Calculated properties

harmonic transition-state theory on r²SCAN+rVV10//rev-vdW-DF2 gives the reaction Al(Me-amd)(CH3)* → Al(CH3)* + Me-amd* on Al-terminated RuAl(100) (Me-amd: N,N'-dimethylacetamidinate) (remark: the same calculation in rev-vdW-DF2 missed its lab check on barriers) a log10 of the forward rate constant in s⁻¹ at 200 °C of 6.2, a log10 of the forward rate constant in s⁻¹ at 300 °C of 7.6, a log10 of the forward rate constant in s⁻¹ at 400 °C of 8.6 and a log10(k_rev/s⁻¹) at 300 °C, per site at unit coverages of 9.7.
ωB97M-V//ωB97X-D3(BJ) gives the gas-phase dissociation ZnCl2(NHMe2)⁻ → ZnCl2⁻ + HNMe2 (remark: not checked against measurements) a dissociation energy (T = 0 K) of 0.38 eV.
PBEsol gives an O atom in an interstitial site at the Σ11 (113) symmetric tilt grain boundary with tilt axis [1-10] in fluorite CoSi2 (one impurity atom per 0.94 nm²) (remark: not checked against measurements; the fracture surfaces are metastable) a Rice-Wang change in work of separation per solute atom, solute at its most stable site on either fracture surface (negative if embrittling) of -1.80 eV.
RPBE//rev-vdW-DF2 predicts that Al(CH3CH(CH2)CH3)2Cl* → Al(CH3CH(CH2)CH3)2* + Cl* on the Al-terminated γ-TiAl(110) surface (remark: this method puts whole depositions too far uphill) has a reaction energy at infinite separation of the adsorbed species of 0.07 eV.
ωB97M-V//ωB97X-D3(BJ) gives In(CH3)3 + Si2H6 → InH(CH3)2 + CH3SiH2SiH3 (gas-phase ligand exchange) (remark: not checked against measurements) a ΔrH(298 K) of -20.7 kJ/mol, a ΔG_rxn (100 °C, 1 bar) of -22.1 kJ/mol, a ΔG_rxn (200 °C, 1 bar) of -22.9 kJ/mol, a ΔG_rxn (300 °C, 1 bar) of -23.8 kJ/mol and a ΔG_rxn (400 °C, 1 bar) of -24.7 kJ/mol.
DD-PBE0 on HSE06 geometries predicts that interstitial F in zinc-blende SiGe (F-43m) (an ordered alloy, charge 0, spin 1/2, about Cs symmetry, nucleus: Si with 4 Ge at 2.38 to 2.40 Å, 5.51 Å from the atom with the most spin, mean of 2 alike) (remark: this charge is never the stable one) has a Voronoi spin population of the atom of 0.023 electrons.
HSE06 ΔSCF on r²SCAN geometries gives a Zn atom (neighbours O at 1.94, 2.05 and 2.09 Å; H at 1.54 Å; nearest metal Ga at 2.70 Å; 1.54 Å from the defect) at an O vacancy holding one H (charge -1; as H on metal; the missing O was bonded to 2 In and 2 Zn; nearest metals In at 1.7 Å, Zn at 1.8 Å, In at 2.1 Å, Zn at 2.3 Å and Ga at 3.4 Å) in InGaZnO4 (amorphous, low density, 5.24 g/cm³) (remark: not checked against measurements; a learned potential made the glass; it may ionize in a larger cell; metals trap two of the electrons, and in HSE06 such forms are almost never as stable as charge +1; without the cell's charged background, about 0.2 eV higher per unit of positive charge) a XPS chemical shift ΔEb of the Zn 2p level relative to its mean in the defect-free film of -0.63 eV.
optB88-vdW//rev-vdW-DF2 predicts that Ni/Si-terminated NiSi(111) with adsorbed cyclo-CH(SiI3)CHCHCHCH (remark: the same calculation in rev-vdW-DF2 missed its lab check) has an adsorption energy E_ads (negative = bound) of -2.13 eV and a ΔEf [HI(g)/SiH4(g)/CH4(g)/H2(g) reference] of 1.58 eV.
RPBE predicts that a lone Ru adatom on the Ni-alloyed Cu(111) surface, with Ni in 25% of top-layer sites (remark: the same calculation in r2SCAN+rVV10 missed its lab check on metal adatoms; the added element's arrangement is assumed) has a ΔE_ads from the free atom (negative = exothermic) of -3.181 eV.
r²SCAN+rVV10//rev-vdW-DF2 gives BH2N(CH3)2* dissociation into N(CH3)2* and BH2* on Mo(321) (remark: not checked against measurements) a reaction energy at infinite separation of the adsorbed species of -0.68 eV.
HSE06 on r²SCAN+rVV10 geometries predicts that anatase TiO2 with 1 Si for Ti in 8 formula units (stress-free) (remark: the same calculation in r2SCAN+rVV10 missed its lab check; these methods wrongly put other TiO2 phases below rutile) has an energy difference ΔE relative to the rutile structure of -78.4 meV per formula unit.
DD-PBE0 predicts that N on O's site in amorphous In-Ga-Zn oxide (In:Ga:Zn = 10:1:1) (at an O site originally bonded to In at 2.11 Å, In at 2.18 Å, In at 2.20 Å, In at 2.44 Å, Fermi level at the conduction band minimum, against ½N2 and ½O2) (remark: a learned potential made the glass; not checked against measurements, and a related check on crystals missed; a single hole may be bound too weakly; one site in one model) has an E^f (q = 0) of 4.66 eV.
PBE0-D3(BJ)/SMD//B3LYP-D4 gives the aqueous cleavage of the Si-O bond of SiH(OH)2-OSiH3 (a cluster model of hydrogen silsesquioxane) by HF2⁻ (3 further explicit waters, etchant at 1 mol/L, associative path) (remark: this method missed its lab check; the change with temperature is unreliable) a log10 of the per-bond transition state theory rate in s⁻¹ at 80 °C in 1 M etchant of 5.2.
rev-vdW-DF2 gives SiBr3N(CH3)2(ads) → N(CH3)2(ads) + SiBr3(ads) on C49-TiSi2(021) (Si termination, a < c < b) (remark: not checked against measurements) a reaction energy at infinite separation of the adsorbed species of -0.88 eV.
HSE06 gives O interstitial in amorphous In2O3 (at a site where it relaxes in charge state 0 to a peroxide ion, with O–In bonds of 2.22, 2.28 and 2.34 Å on one O and 2.15 and 2.51 Å on the other) (remark: a learned potential made the glass; not checked against measurements, and a related check on crystals missed; a single hole may be bound too weakly; one site in one model) a correlation energy U of -0.49 eV.
PBEsol (partly with r²SCAN force constants) + T-matrix and Boltzmann transport predicts that a Si_i center in zinc blende BN (defect charge q = 0, n_def = 1 × 10^20 cm^-3, T = 300 K, RTA solution) (remark: the same calculation in r2SCAN missed its lab check; from a small supercell, whose images affect the defect strongly) has a cut-off frequency below which phonon modes account for 50% of the lattice heat conduction of 9.1 THz and a phonon mean free path ℓ at which the normalised accumulated κ is 50% of 78 nm.
one-shot HSE06 on r²SCAN+rVV10 orbitals and geometries gives a freestanding (011)-oriented monoclinic ZrO2 (P21/c) thin film with a thickness of 8 cation layers (biaxially strained by -1.5%, no adsorbates) (remark: this method missed its lab check; the k-mesh can miss a band edge) a depth of the bulk valence band maximum below the average of the two surface vacuum levels of 8.01 eV.
r²SCAN with HSE06 band edges gives a Cu_i center in ferroelectric orthorhombic HfO2 (using elemental reference phases for the atomic chemical potentials) (remark: a lower state may be missing; not checked against measurements) a midgap formation energy of 3.66 eV and a ground-state defect charge for EF − EV = Eg/2 of 1 e.
r2SCAN predicts that an O vacancy with added N near the interface of SiO2 on Si3N4 (0.2 Å deep in a-Si3N4, measured from interface 1) (remark: one site in one model; shallow levels aren't counted) has a lowest-formation-energy charge state with the Fermi level at the valence band edge of amorphous Si3N4 of 0.00 e and a defect charge state with the Fermi level at the conduction band edge of amorphous Si3N4 of -1 e.
ωB97X-D3(BJ) predicts that the entrance-channel complex of the gas-phase CH3CH2OH + Si(OCH3)(OSiH3)3 → CH3OH + Si(OSiH3)3(OCH2CH3) reaction (singlet; second reactant: a molecular model of a methoxy group; surface modeled: silica) has a distance between the Si and O atoms that become bonded in the reaction of 3.07 Å and a Mayer bond order (MBO) of the Si–O bond created during the reaction of 0.04.
HSE06 on r²SCAN geometries gives an In atom (bonded to 6 O; 3.32 Å from the defect) at interstitial H (charge +1; as a hydroxyl; nearest metals Ga at 2.4 Å, In at 2.5 Å, Ga at 2.5 Å, In at 2.6 Å and In at 3.3 Å) in indium gallium oxide (amorphous, 3 In per 1 Ga) (remark: such values missed their lab check, which had only other elements; a learned potential made the glass; the sign means little, as η is near 1) a C_Q (e²qQ/h) of ¹¹⁵In of 147 MHz.
B2GP-PLYP-D3(BJ)//ωB97X-D3(BJ) predicts that electron-impact ion-pair formation from gas-phase Pt(CO) giving CO⁺ + Pt⁻ (remark: not checked against measurements; includes a large, rough spin-orbit shift) has an Eth (thermochemical, 0 K) of 15.10 eV.
scalar-relativistic MP2 predicts that an isolated pair of neutral F and In atoms (lowest electronic state found, classical scattering by the repulsive part of the potential, by centre-of-mass energy) (remark: not checked against measurements) has a momentum transfer cross-section σmt at a collision energy of 100 eV of 3.19 Å², a momentum transfer cross-section σmt at a collision energy of 300 eV of 1.88 Å², a momentum transfer cross-section σmt at a collision energy of 1000 eV of 0.934 Å² and a momentum transfer cross-section σmt at a collision energy of 3000 eV of 0.433 Å².
PBEsol predicts that RP-phase Sr4Ti3O10 ((001) film clamped to the lattice of SrMoO3, space group Aea2) (remark: not checked against measurements) has an elastic strain energy relative to the stress-free state of 86.1 meV per formula unit, an average in-plane stress (tensile positive) of 3.5 GPa and an imposed biaxial strain (positive values are tensile) of 1.66 %.
ωB97M-V/SMD//B3LYP-D4 gives the aqueous cleavage of the Ge-O bond of Ge(OH)3-OGe(OH)3 (a cluster model of GeO2) by acid hydrolysis with H3O⁺ (3 further explicit waters, etchant at 1 mol/L, associative path) (remark: this method missed its lab check; in ωB97M-V/SMD it lies below a neighboring minimum, so is no barrier from that side; probably too high, as the hydronium must stay beside the bond) a Gibbs energy of activation Δ‡G for TS1 measured from the isolated reactants (formation of the Ge-O bond, 25 °C) of 35.3 kJ/mol and a ΔG(separated reactants → TS2) at 25 °C (H transfer) of 42.8 kJ/mol.
RPBE on rescaled rev-vdW-DF2 geometries predicts that substitutional O on one Si site 1.9 Å below the Si-terminated NbSi2(10-12) surface (O displaced from the lattice site after relaxation) (remark: the same calculation in rev-vdW-DF2 missed its lab check on pure metals; metastable, as a structure with a displaced host atom lies lower) has an O-for-Si substitutional energy with μ(O) = E(H2O, gas) − E(H2, gas) and μ(Si) = E(solid Si) per atom of 1.87 eV and a segregation energy E_seg with respect to the same type of site at a depth of 4.1 Å (negative if this site is favoured) of -1.18 eV.
r2SCAN gives layered hexagonal AlN doped with 25 cat% B, held flat (relaxed lattice parameters and positions (zero stress), one Al36B12N48 SQS, no configurational averaging) (remark: not checked against measurements) an energy relative to the wurtzite phase of 287.8 meV per formula unit.
LC-ωPBE-D3(BJ)/SMD//B3LYP-D4 predicts that the aqueous cleavage of the Hf-O bond of Hf(OH)3-OAl(OH)2(H2O) (a cluster model of doped or mixed HfO2) by water (hydrolysis in pure H₂O, 3 explicit waters in addition to the reactants) (remark: this method missed its lab check; the change with temperature is unreliable; the metal has fewer neighbors than in many solids, so may react far more easily than its film; the metal may hold too few waters; ωB97M-V's barriers on metals are below measured ones; forms with a further bridge, which can be much lower, were left out) has a log10(k_Eyring/s⁻¹) per bond at 80 °C in pure water of 3.4 and a log10(k_Eyring/s⁻¹) per bond at 160 °C in pure water of 4.9.
r²SCAN with HSE06 band edges gives a P_i center in 4H-SiC (P6_3mc, hexagonal) (remark: a lower state may be missing; the host's gap may be too narrow) a (1+/1-) thermodynamic transition level above the valence band edge of 2.31 eV and a (1+/1-) thermodynamic transition level below the conduction band edge of 0.83 eV.
r²SCAN+rVV10 predicts that the reaction O-WCl4* + H2O → O-WCl3(OH)* + HCl (co-reactant's ligand exchange; following O-H* + WCl5 → O-WCl4* + HCl; the grafted W is bonded to one O and one OH of the surface) on alpha-cristobalite SiO2 (101) surface, single silanol coverage 4.9 /nm² (periodic surface cell, 1.63 nm²) has a zero-point correction to E_ads before reaction of 0.11 eV and a change in zero-point energy from the separated reactants to the separated products of -0.06 eV.
r2SCAN gives an In atom (neighbours O at 2.11, 2.14, 2.15 and 2.30 Å; nearest metal Ga at 2.97 Å; 1.7 Å from the defect) with the most spin in its sphere at an O vacancy (charge +1; the missing O was bonded to 2 In and 1 Ga; nearest metals In at 1.7 Å, In at 2.1 Å, Ga at 2.1 Å, Ga at 3.2 Å and Zn at 3.4 Å) in amorphous In-Ga-Zn-O (In:Ga:Zn = 2:1:2) (remark: a learned potential made the glass; it may ionize in a larger cell; this form is never the stable one in HSE06) an integrated s spin density within the atom's PAW sphere of 0.080 electrons, an α minus β p-electron population in the atom's PAW sphere of 0.057 electrons and a net spin of d character in the atom's projector augmented-wave sphere of 0.009 electrons.
PBEsol predicts that a Si_Co center in hcp Co (P6_3/mmc, hexagonal) (remark: the same calculation in RPBE missed its lab check) has a lowest principal elastic dipole moment (positive sign: defect expands the lattice) of -1.0 eV, an intermediate eigenvalue of the elastic dipole tensor (positive for lattice expansion) of -1.0 eV and a highest principal component of the elastic dipole tensor, P_max (positive for expansion of the host) of -0.7 eV.